First-principles data

Calculations on a neutral arsenic-on-aluminum antisite defect (site 1 of 4) in Al<sub>4</sub>AsP<sub>3</sub> in Cm (48-atom cell, from the pure elements) with DFT-r2SCAN yield a formation energy of 2.98 eV. With DFT-PBEsol, we obtain for the Ag-W compound AgW<sub>3</sub> in Fm-3m a density of states within about 0.4 eV of the Fermi level of 0.992 states/eV per atom and a highest zone-centre vibration of the computed cell of 167.5 cm⁻¹. Calculations on the (111) surface plane of strontium iron hydride (Sr<sub>2</sub>FeH<sub>6</sub>) in Fm-3m (12.9 Å film) with SevenNet-l3i5 (machine-learned potential) yield a surface energy of 0.25 J/m2. Calculations on a neutral selenium-on-mercury antisite defect in cinnabar-type HgSe (24-atom cell) with DFT-PBEsol yield a mean outward shift of the defect site's first shell of neighbours of 0.150 Å and a largest shift of a host atom of 0.435 Å. With TPSS, we obtain for a neutral nitrogen interstitial in CHf<sub>2</sub>N<sub>4</sub>Ti<sub>3</sub> in R3m (40-atom cell, from the pure elements) (remark: doubtful: it includes the strain energy of another functional's geometry) a formation energy of 4.10 eV. With DFT-r2SCAN, we obtain for a neutral germanium-on-platinum antisite defect (site 5 of 6) in Ge<sub>3</sub>Pt<sub>8</sub>Si<sub>5</sub> in Cm (32-atom cell) a mean outward shift of the defect site's first shell of neighbours of 0.058 Å and a largest shift of a host atom of 0.301 Å. With DFT-PBEsol, we obtain for C<sub>3</sub>Ge<sub>2</sub>Si<sub>3</sub>Sn<sub>2</sub> in P3m1 a lattice constant a of 3.588 Å and a lattice constant c of 14.89 Å. Calculations on a tantalum-for-niobium substitution in As<sub>2</sub>Cl<sub>2</sub>NbV in P2/m (1 in 4) with DFT-r2SCAN (remark: doubtful: it includes the strain energy of another functional's geometry) yield a substitution energy of 0.29 eV. Calculations on an aluminum-for-silicon substitution (site 3 of 6) in Ge<sub>5</sub>Si<sub>6</sub>Sn in P3m1 (16.7% Al) with DFT (LDA) yield a density of states within about 0.4 eV of the Fermi level of 0.148 states/eV per atom. With rev-vdW-DF2, we obtain for graphite (C) in P6<sub>3</sub>/mmc a lattice constant a of 2.466 Å, a lattice constant c of 6.615 Å, a density of 2.291 g/cm³, a mean distance to the nearest neighbour of 1.424 Å and a mean spacing of the layers of 3.308 Å. Measurements on it find a = 2.456, c = 6.706 Å (graphite) and a density of 2.26 g/cm³ (graphite, 298 K). With PBE+D3(BJ), we obtain for SSe<sub>5</sub>Sn<sub>3</sub> in R3 a mean electron effective mass of 0.28 m_e. With SCAN, we obtain for diamond cubic Si a computed smallest direct gap of 2.856 eV. When Si (Fd-3m) is measured, the smallest direct gap is 3.48 eV.